First-principles data

ordered Co₂Si₀.₅Ge₀.₅ in Pmc2₁ | WC | net moment: 0.2 μB per atom
MnCo in P-3m1 | GGA-PBEsol | net moment: 1.7 μB per atom
Au₂V in Cmcm, -1.5% biaxial strain in (001), no Poisson relaxation | GGA-PBEsol | net moment: 0.0 μB per atom
NiPdFe in P-6m2 | r2SCAN+rVV10 | net moment: 1.3 μB per atom